Simulation summary

Task: estimate the SOGGA result for the (100) surface of MnCoZn2 (I4/mmm) (5.5 Å film).
Answer: density of electronic states g(E) within roughly 0.2 eV on either side of the Fermi level 0.588 states/eV per atom, spin polarization around the Fermi energy -40.16 % and maximum spin magnetic moment on a single atom 3.660 μB

Task: estimate the DFT (PBEsol) result for the (1 1 0) face of AuNiPd2 (P4/mmm, #123) (t_film = 7.9 Å).
Answer: density of electronic states g(E) within roughly 0.2 eV on either side of the Fermi level 1.355 states/eV per atom, spin polarization around the Fermi energy -70.39 % and maximum spin magnetic moment on a single atom 0.972 μB

Q: What does DFT (PBEsol) give for Pt4Cu (R-3m)?
A: The density of electronic states g(E) within roughly 0.2 eV on either side of the Fermi level is 1.323 states/eV per atom, the Voigt–Reuss–Hill shear modulus is 73.34 GPa, the isotropic Young's modulus in the Voigt–Reuss–Hill (VRH) scheme is 201.5 GPa, the elastic stiffness c11 is 420.8 GPa, the elastic stiffness c12 is 208.5 GPa and the elastic stiffness c13 is 190.9 GPa.

Q: What does r2SCAN meta-GGA give for a (110)-oriented film of InNbZr2 (thickness ≈ 12 Å, Al substituted for the outermost In)?
A: The density of electronic states g(E) within roughly 0.2 eV on either side of the Fermi level is 1.096 states/eV per atom.

Task: estimate the r2SCAN meta-GGA result for the (1 0 0) face of Ni4Pt4Co5 (I4/m, #87) (t_film = 9.2 Å).
Answer: density of electronic states g(E) within roughly 0.2 eV on either side of the Fermi level 0.928 states/eV per atom, spin polarization around the Fermi energy -73.84 % and maximum spin magnetic moment on a single atom 2.209 μB

Task: estimate the r²SCAN+SOC result for the (1 1 0) face of Ru5TaTi4 (P4/mmm, #123) (t_film = 4.3 Å) (remark: doubtful).
Answer: density of electronic states g(E) within roughly 0.2 eV on either side of the Fermi level 0.618 states/eV per atom

Task: estimate the MGGAC result for the (1 0 0) face of GaCo3 (I4/mmm, #139) (t_film = 7.2 Å).
Answer: density of electronic states g(E) within roughly 0.2 eV on either side of the Fermi level 0.531 states/eV per atom, spin polarization around the Fermi energy -36.02 % and maximum spin magnetic moment on a single atom 1.905 μB

Task: estimate the r2SCAN meta-GGA result for the (11-20) surface of NiSn (P63/mmc) (13.7 Å film).
Answer: density of electronic states g(E) within roughly 0.2 eV on either side of the Fermi level 0.538 states/eV per atom

Q: What does r²SCAN+SOC give for MgSc3Au2 (P4/mmm)?
A: The density of electronic states g(E) within roughly 0.2 eV on either side of the Fermi level is 0.758 states/eV per atom.

Q: What does DFT (PBEsol) give for ordered TaW0.5Mo0.5 (P4mm, #99)?
A: The density of electronic states g(E) within roughly 0.2 eV on either side of the Fermi level is 0.588 states/eV per atom and the average band velocity magnitude at EF is 7.333 10⁵ m/s.

Task: estimate the DFT-LDA result for the (1 0 0) face of IrHf2Si2 (P4/mbm, #127) (t_film = 9.3 Å) (remark: doubtful).
Answer: density of electronic states g(E) within roughly 0.2 eV on either side of the Fermi level 0.379 states/eV per atom

Task: estimate the DFT (PBEsol) result for the (1 0 0) face of InPd2Th2 (P4/mbm, #127) (t_film = 11.7 Å).
Answer: density of electronic states g(E) within roughly 0.2 eV on either side of the Fermi level 0.874 states/eV per atom

Task: estimate the DFT-LDA result for a (100)-oriented film of NiNbAs (thickness ≈ 9 Å, Ge substituted for the outermost As).
Answer: density of electronic states g(E) within roughly 0.2 eV on either side of the Fermi level 0.582 states/eV per atom

Q: What does OFR2 give for the (11-20) surface of RhNiSi4 (R-3m) (7.8 Å film)?
A: The density of electronic states g(E) within roughly 0.2 eV on either side of the Fermi level is 0.389 states/eV per atom.

Q: What does DFT (PBEsol) give for a (110)-oriented film of La2Sr (thickness ≈ 8 Å, Eu substituted for the outermost Sr) (remark: doubtful)?
A: The density of electronic states g(E) within roughly 0.2 eV on either side of the Fermi level is 1.700 states/eV per atom.

Task: estimate the GAM result for a sheet of PtTe2 (C2/m) (2 layers).
Answer: density of electronic states g(E) within roughly 0.2 eV on either side of the Fermi level 0.311 states/eV per atom

Task: estimate the vdW-DF-C09 result for Co5Fe (P4/mmm, #123).
Answer: density of electronic states g(E) within roughly 0.2 eV on either side of the Fermi level 1.120 states/eV per atom, spin polarization around the Fermi energy -57.91 % and maximum spin magnetic moment on a single atom 2.379 μB

Task: estimate the MVS result for the (1 1 0) face of rock salt ZrN (t_film = 9.7 Å).
Answer: density of electronic states g(E) within roughly 0.2 eV on either side of the Fermi level 0.361 states/eV per atom

Q: What does r2SCAN meta-GGA give for the (0 0 1) face of Au3InSbBi (P21/m, #11) (t_film = 8.8 Å)?
A: The density of electronic states g(E) within roughly 0.2 eV on either side of the Fermi level is 0.380 states/eV per atom.

Task: estimate the DFT (PBEsol) result for the (10-11) face of Cr6YGe6 (P6/mmm, #191) (t_film = 11.6 Å).
Answer: density of electronic states g(E) within roughly 0.2 eV on either side of the Fermi level 0.792 states/eV per atom

Task: estimate the r2SCAN meta-GGA result for the (10-10) surface of Zr3PtPd2Zn3 (P-62m) (18.5 Å film).
Answer: density of electronic states g(E) within roughly 0.2 eV on either side of the Fermi level 0.694 states/eV per atom

Task: estimate the r2SCAN meta-GGA result for a (100)-oriented film of InPd2Y2 (thickness ≈ 8 Å, Ge substituted for the outermost Pd).
Answer: density of electronic states g(E) within roughly 0.2 eV on either side of the Fermi level 0.538 states/eV per atom

Task: estimate the r2SCAN meta-GGA result for the (0 1 0) face of SnAg2Se3 (Imm2, #44) (t_film = 18.9 Å).
Answer: density of electronic states g(E) within roughly 0.2 eV on either side of the Fermi level 0.047 states/eV per atom

Task: estimate the HISS result for the (11-20) surface of Hf4AlC2Se (P-6m2) (5.0 Å film).
Answer: density of electronic states g(E) within roughly 0.2 eV on either side of the Fermi level 0.469 states/eV per atom

Q: What does r2SCAN meta-GGA give for Ni2CoMoSi5 (Imm2, #44)?
A: The density of electronic states g(E) within roughly 0.2 eV on either side of the Fermi level is 0.492 states/eV per atom.

Q: What does MS-B86bl give for the (0 1 0) face of InPd2 (Pnma, #62) (t_film = 6.3 Å)?
A: The density of electronic states g(E) within roughly 0.2 eV on either side of the Fermi level is 0.469 states/eV per atom.

Q: What does DFT-LDA give for the (110) surface of MgRuIrGe (F-43m) (6.4 Å film)?
A: The density of electronic states g(E) within roughly 0.2 eV on either side of the Fermi level is 0.882 states/eV per atom.

Task: estimate the DFT (PBEsol) result for the (0 1 0) face of V2Ti2C3 (C2/m, #12) (t_film = 4.5 Å).
Answer: density of electronic states g(E) within roughly 0.2 eV on either side of the Fermi level 0.695 states/eV per atom

Task: estimate the r2SCAN meta-GGA result for the (1 0 1) face of Al5Cu (P4/mmm, #123) (t_film = 8.2 Å).
Answer: density of electronic states g(E) within roughly 0.2 eV on either side of the Fermi level 0.337 states/eV per atom

Q: What does r²SCAN+SOC give for the (3 1 1) face of InPd3 (Pm-3m, #221) (t_film = 3.6 Å)?
A: The density of electronic states g(E) within roughly 0.2 eV on either side of the Fermi level is 0.784 states/eV per atom.

Task: estimate the r2SCAN meta-GGA result for NiFe2Se4 (C2/m) (remark: doubtful).
Answer: density of electronic states g(E) within roughly 0.2 eV on either side of the Fermi level 0.633 states/eV per atom, spin polarization around the Fermi energy 0.99 % and maximum spin magnetic moment on a single atom 3.010 μB

Q: What does r²SCAN+SOC give for Al6RuSi2 (P-62m, #189)?
A: The density of electronic states g(E) within roughly 0.2 eV on either side of the Fermi level is 0.277 states/eV per atom.